First-principles data

## Fe4Co3Ni9 (R-3m)
optB88-vdW results
DOS within ~0.4 eV of EF: 0.893 states/eV per atom
spin polarization near the Fermi level: -46.43 %
highest spin magnetic moment among all atomic sites: 2.765 μB

## InCu2LaO4 (P-3m1)
HSE06 results
calculated largest energy gap near the Fermi level: 1.609 eV
calculated energy of the lowest unoccupied state relative to the highest occupied state: 1.609 eV

## ZrInAgTe3 (P2_1/m)
PBEsol results
B0: 33 GPa

## (11-20)-oriented PtCo4Rh2 surface (R3m), film thickness 3.9 Å
PBEsol results
work function φ: 4.67 eV

## GaMo2C MAX phase (P6_3/mmc)
vdW-DF3-opt2 results
DOS within ~0.4 eV of EF: 0.591 states/eV per atom

## ZrHf4S5Se5 (Cm)
HSE06+D3 results
average interlayer distance d: 6.189 Å

## (010)-oriented SnSi6C surface (Cm), film thickness 9.1 Å
LDA results
remark: doubtful: it includes the strain energy of another functional's geometry
surface formation energy: 1.14 J/m²

## Cu7Ag3 (P4mm)
r²SCAN+SOC results
remark: doubtful: it includes the strain energy of another functional's geometry
E_f: 0.07 eV atom⁻¹

## antiferrodistortive TiSrO3, fluorine substituting for oxygen (6-fold site), x_F = 16.7%
r²SCAN results
length of lattice vector a: 5.545 Å
c-axis length: 8.009 Å
average nearest-neighbor distance at the 2-coordinate dopant site: 2.125 Å
per-atom volume change ΔV/V0: 2.832 %

## CoRuSc6 (I4/mmm), neutral cobalt-site vacancy, 32-atom cell, μi = μi(pure element)
PBEsol results
energy of formation: 0.97 eV

## Ba2Ir3O9 (I23), F substituting for O (site 1 of 2), 1 in 18
HSE06 results
substitutional energy: -1.84 eV

## (100)-oriented Ag3AsS4 surface (Pmn2_1), film thickness 7.7 Å
r²SCAN+D3(BJ)-ATM results
EA: 4.14 eV

## K5H3F2 (C2/m), (110) surface, 14.6 Å film
r²SCAN results
geometric slab thickness excluding atomic radii: 13.99 Å
closest atom–atom distance: 2.399 Å

## AgPd4Ca2Sb3 (P-4m2)
r²SCAN results
E_f: -0.72 eV atom⁻¹

## Sr3BaO4 (Cmmm), lead substituting for barium, on 1 of 4 sublattice sites
r²SCAN+SOC results
substitutional energy: 3.30 eV

## As2Te2S (C2/m)
r²SCAN+D3(BJ) results
E_f: -0.01 eV atom⁻¹

## VWS3Te (P3m1), neutral sulfur-site vacancy (site 5 of 6), cell size N_atoms = 36
HSE06+D3(BJ) results
total spin magnetic moment of the cell: 4.1 μB
highest spin magnetic moment among all atomic sites: 1.246 μB

## (11-20)-oriented Ga2ZnPd2Y surface (P-3m1), film thickness 8.5 Å
HSE06 results
calculated bandgap: 0.00 eV

## TiAl2PbO6 (C2/c), neutral titanium-site vacancy, 40-atom cell, μi = μi(pure element)
PBEsol results
energy of formation: 11.76 eV

## Bi4SnS7 (P-3m1)
r²SCAN+rVV10 results
calculated largest energy gap near the Fermi level: 0.787 eV
calculated energy of the lowest unoccupied state relative to the highest occupied state: 0.787 eV

## SnMg4S3Te2 (Cm)
HSE03 results
strong-absorption onset (α = 10 μm⁻¹): 2.250 eV
reflectance (589 nm): 33.50 %
index of refraction n for 589 nm light: 3.744
extinction coefficient k at 589 nm: 0.120
index of refraction n for 193 nm light: 2.106
extinction coefficient k at 193 nm: 2.196

## GaCuY2, thin (110)-oriented layer, thickness: approx. 7 Å
PBEsol results
calculated bandgap: 0.00 eV

## CaIrNiP2 (I-4m2), As substituting for P, 1 in 10
LDA results
DOS within ~0.4 eV of EF: 0.546 states/eV per atom

## PdTi8Si2Sb4 (C2)
r²SCAN results
length of lattice vector a: 11.45 Å
b lattice parameter: 10.31 Å
c-axis length: 4.992 Å

## wurtzite MgTe (P6_3mc)
HSE06 results
calculated largest energy gap near the Fermi level: 3.353 eV
calculated energy of the lowest unoccupied state relative to the highest occupied state: 3.353 eV
lab value: band gap 3.49 eV (β, wurtzite, direct)

## AgK2Fr3Sb2 (R-3m), neutral antimony antisite on the silver site, cell size N_atoms = 32
PBE0 results
total spin magnetic moment of the cell: 2 μB
highest spin magnetic moment among all atomic sites: 0.513 μB

## Cd2Mg2S3Se (Cmmm), neutral cadmium antisite on the magnesium site, 32-atom cell, μi = μi(pure element)
r²SCAN results
energy of formation: 1.75 eV

## KTlCl4 (I41/a), (001) surface, 11.3 Å film
HSE06 results
calculated minimum vertical band gap: 4.055 eV

## (001)-oriented WNb11 surface (Immm), film thickness 14.7 Å
PBEsol results
work function φ: 3.68 eV

## Ga4Au3PdBa2 (P-4m2), neutral gallium-site vacancy (site 1 of 3), 30-atom cell, μi = μi(pure element)
PET-OMAD-S (machine-learned potential) results
energy of formation: 0.99 eV

## HgCd5S3Se3 (P3m1)
r²SCAN+rVV10 results
calculated largest energy gap near the Fermi level: 0.536 eV
calculated energy of the lowest unoccupied state relative to the highest occupied state: 0.536 eV

## RbSO2H (C2/m), radium substituting for rubidium (5-fold site), on 1 of 8 sublattice sites
PBEsol results
total spin magnetic moment of the cell: 1 μB
highest spin magnetic moment among all atomic sites: 0.270 μB